First-principles data

α-cristobalite SiO2(101) with 4.9 Si-H per nm², reaction Si-H* + RuO4 → Si-(RuO4·H)*, 1.63 nm² cell by ωB97M-V//r²SCAN+rVV10 (remark: r2SCAN+rVV10 missed its lab check on barriers) => transition-state energy relative to the separated reactants 0.24 eV
amorphous HfO2 with 6.7 OH/nm², reaction [C5H7O2]* + HfCpCl3 → Cl* + [C5H7O2]Hf(C5H5)Cl2* (HfCpCl3 = trichloro(cyclopentadienyl)hafnium) at a full inhibitor layer of acetylacetone (enol) (bound by Hacac + OH* → C5H7O2* + H2O; 3.3 per nm²), cell footprint 1.19 nm², gas pressure set to 10 Pa by transition-state theory on HSE06-D3(BJ)//r²SCAN+rVV10 (remark: not checked against measurements; from a constrained structure, not a true saddle; in the adsorbed product the ligand only bridges to the surface; one patch of a glass that a learned potential made; the product can fall back, so it assumes a further step that takes 1 s; the true top may be higher; with estimated vibrations) => lg(r_net / s⁻¹) per site, competing pathways excluded, T = 150 °C -11.3, lg(r_net / s⁻¹) per site, competing pathways excluded, T = 250 °C -11.4, lg(r_net / s⁻¹) per site, competing pathways excluded, T = 350 °C -12.0